Computed values

Calculations on AlH3(N(CH3)3)* → AlH3* + N(CH3)3* on Mo(110) precovered with 5.3 Br per nm² (1.12 nm² cell) with r2SCAN+rVV10//rev-vdW-DF2 (remark: the same calculation in rev-vdW-DF2 missed its lab check on clean surfaces' barriers; the layer rearranges into a higher form than its reference, and a lower one may exist; only an estimate, as no saddle converged) yield an apparent activation barrier, referenced to the gas-phase reactant of -1.30 eV.
Calculations on the reaction SiHCl3* → SiHCl2* + Cl* on Si-terminated tetragonal MoSi2(112) precovered with 5.6 I per nm² (1.24 nm² cell) with optB88-vdW//rev-vdW-DF2 (remark: the same calculation in rev-vdW-DF2 missed its lab check on clean surfaces' barriers; the barrier may be too high, as the path starts above the reactants' lowest state; the surface itself rearranges; the layer rearranges into a higher form than its reference, and a lower one may exist; the search may have missed a lower arrangement of the layer) yield an apparent activation barrier, referenced to the gas-phase reactant of 1.27 eV.
With rev-vdW-DF2, we obtain for the reaction Cu(hfac)(cod)* → Cu(CF3C(O)CC(CF3)O)(cod)* + H* on Al-terminated θ-CuAl2(001) precovered with 1.6 hfac per nm² (1.83 nm² cell, cod: 1,5-cyclooctadiene, hfac: hexafluoroacetylacetonate) (remark: this method missed its lab check on clean surfaces' barriers; the surface itself rearranges; the layer rearranges into a higher form than its reference, and a lower one may exist) an apparent activation barrier, referenced to the gas-phase reactant of -0.34 eV.
Calculations on CH3CH(CH3)OH(ads) → CH3CH(CH2)OH(ads) + H(ads) on Rh(111) with 1.3 nm⁻² of preadsorbed hexafluoroacetylacetonate (1.57 nm² cell, hfac: hexafluoroacetylacetonate) with RPBE//rev-vdW-DF2 (remark: any barrier to entering the layer is left out) yield an apparent activation barrier, referenced to the gas-phase reactant of 0.62 eV.
With rev-vdW-DF2, we obtain for Ir(CH2CHCH2)(CO)3* → Ir(CH2CHCH)(CO)3* + H* on Ir(111) (remark: this method missed its lab check; the barrier may be far too high, as the path may not begin at the reactant's lowest pose; it probably has a faster way to split) an apparent activation barrier, referenced to the gas-phase reactant of -3.26 eV.
With rev-vdW-DF2, we obtain for the reaction Si2H6* → 2 SiH3* on Ni/Si-terminated NiSi(111) precovered with 1.3 iPr-amd per nm² (1.54 nm² cell, iPr-amd: N,N'-diisopropylacetamidinate) (remark: this method missed its lab check on clean surfaces' barriers; any barrier to entering the layer is left out) an apparent activation barrier, referenced to the gas-phase reactant of 0.11 eV.
With RPBE//rev-vdW-DF2, we obtain for the reaction Ni(CH2CHCH2)(Cp)* → Ni(CH2CHCH2)* + (Cp)* on Al/Ni-terminated NiAl(110) precovered with 5.3 CH3 per nm² (0.94 nm² cell) (remark: the saddle has no imaginary mode on a rigid slab; a lower path may have been missed; DFT didn't follow the whole path) an apparent activation barrier, referenced to the gas-phase reactant of 2.38 eV.
With optB88-vdW//rev-vdW-DF2, we obtain for H2O* → OH* + H*, Ru(0001), 1.9 chd nm⁻² precoverage (1.59 nm² cell, chd: 1,3-cyclohexadiene) (remark: the same calculation in rev-vdW-DF2 missed its lab check on clean surfaces' barriers; any barrier to entering the layer is left out) an apparent activation barrier, referenced to the gas-phase reactant of 0.12 eV.
Calculations on the reaction TiCpCl3* → Ti(cyclo[CCHCHCHCH])Cl3* + H* on Al-terminated Al3Ti(110) precovered with 17.1 H per nm² (1.4 nm² cell) with optB88-vdW//rev-vdW-DF2 (remark: the same calculation in rev-vdW-DF2 missed its lab check on clean surfaces' barriers; the surface itself rearranges; the layer rearranges into a higher form than its reference, and a lower one may exist; the search may have missed a lower arrangement of the layer; any barrier to entering the layer is left out) yield an apparent activation barrier, referenced to the gas-phase reactant of -0.02 eV.
Calculations on the reaction AlH2(EtCp)* → AlH(EtCp)* + H* on Al-terminated Ni2Al3(10-11) with optB88-vdW//rev-vdW-DF2 (remark: the same calculation in rev-vdW-DF2 missed its lab check) yield an apparent activation barrier, referenced to the gas-phase reactant of -2.11 eV.
Calculations on the decomposition of SiH3N(CH3)2* to SiH2N(CH3)2* + H* over silicon-terminated tetragonal WSi2(112) with preadsorbed chlorine (8.0 atoms/nm²) (1.24 nm² cell) with RPBE//rev-vdW-DF2 (remark: the layer has a lower arrangement that the search missed; the surface itself rearranges; may include a further rebuilding of the surface) yield an apparent activation barrier, referenced to the gas-phase reactant of 2.57 eV.
Calculations on the reaction AlI3* → AlI2* + I* on Al/Ir-terminated IrAl(110) precovered with 15.6 Ir per nm² (1.02 nm² cell) with optB88-vdW//rev-vdW-DF2 (remark: the same calculation in rev-vdW-DF2 missed its lab check on clean surfaces' barriers) yield an apparent activation barrier, referenced to the gas-phase reactant of -3.29 eV.